At the r2SCAN level, Ag$_4$Mg$_4$La$_5$ in I4/m shows a La 5d electron count per atom (filled states) of 2.4, a mean energy of the filled lanthanum 5d states measured from the Fermi level of -1.27 eV, a La 4f electron count per atom (filled states) of 0.1, a mean energy of the filled lanthanum 4f states measured from the Fermi level of -1.18 eV, an Ag 4d electron count per atom (filled states) of 9.8 and a mean energy of the filled silver 4d states measured from the Fermi level of -5.18 eV.
According to HSE06, Bi4CoFe3O8(AsO4)4 in P-1 has a calculated bandgap of 0.00 eV.
At the r2SCAN level, Sn$_2$AuBa in C2/c shows a Sn 5p electron count per atom (filled states) of 3.1 and a mean energy of the filled tin 5p states measured from the Fermi level of -2.51 eV.
According to r2SCAN, SnIn$_8$Mg$_2$ in P4/mmm has an Im ε$_{inter}$ at ħω = 3 eV of 5.4 and an Im ε$_{inter}$ at ħω = 5 eV of 1.2.
According to r2SCAN, Ta4NbSn2 in R-3m has an average Ta Bader charge of 0.23 e, an average Nb Bader charge of 0.45 e and an average Sn Bader charge of -0.69 e.
At the r2SCAN level, La2FeCuN in P4/mmm shows an EFG V$_{zz}$ (Cu) of 0.78 ×10²¹ V/m², a Cu quadrupolar asymmetry parameter η$_Q$ of 0.00, a magnitude of C$_Q$(Cu) of 4.15 MHz, a highest ν$_{NQR}$(Cu) of 2.07 MHz, an EFG V$_{zz}$ (N) of -0.64 ×10²¹ V/m² and a N quadrupolar asymmetry parameter η$_Q$ of 0.00.
According to r²SCAN shifted to the HSE06 gap, PbVSbO6 in P312 has a refractive index in the long-wavelength limit of 2.41, an optical dielectric constant of 5.79, a real part of the complex refractive index at 589 nm of 2.69, a birefringence in the long-wavelength limit of 0.024, an optical anisotropy Δn (589 nm) of 0.119 and an E$_{onset}$ (direct absorption, α = 1/μm) of 2.30 eV.
According to r2SCAN, CrLuOS$_2$ in C2/m has an O 2p electron count per atom (filled states) of 4.9, a band center ε_2p − E$_{VBM}$ of occupied O states of -4.43 eV, a S 3p electron count per atom (filled states) of 4.7 and a band center ε_3p − E$_{VBM}$ of occupied S states of -3.40 eV.
According to r2SCAN, half-Heusler SnAuMn has a cell volume per atom of 21.3 A^3/atom.
According to r2SCAN, PtIrMo$_2$ in Pmm2 has a volume-specific absorption cross-section σ$_{abs}$/V of a small sphere in H₂O (400–700 nm) of 6.7 μm²/μm³ and a volume-specific absorption cross-section σ$_{abs}$/V of a small sphere in H₂O (700–1350 nm) of 4.1 μm²/μm³.
According to r2SCAN, Al$_3$ZnMg$_2$ in R$\bar{3}$m has an unscreened intraband plasma energy of 8.56 eV, a minimum unscreened plasma energy over polarizations of 7.68 eV, a lowest plasmon energy of 13.60 eV, a quasi-static Q$_{LSPR}$ (−ε$_1$/ε$_2$) at 633 nm of 1.1, a solar absorptance at zero transmittance of 16 % and a daylight transmittance of a 10 nm film of 12 %.
According to r²SCAN+rVV10, PbBa$_2$Te$_3$ in Immm has a minimum lead–tellurium bond distance d$_{min}$ of 3.32 Å and a minimum barium–tellurium bond distance d$_{min}$ of 3.43 Å.